DFT results

| compound | symmetry | case | theory | mean electron mass [m_e] |
|---|---|---|---|---|
| In$_4$Se$_3$S | P3m1 | - | PBE+rVV10L | 0.09 |
| Cs2Sn2Cl3Br3 | Pmmm | - | PW91 | 0.12 |
| Li$_5$PS$_4$Cl$_2$ | Amm2 | -1.5% uniaxial strain parallel to [010] | TPSS | 1.22 |
| CsRbBa$_2$I$_6$ | P4/mmm | at 2 gigapascals | PBEsol | 0.37 |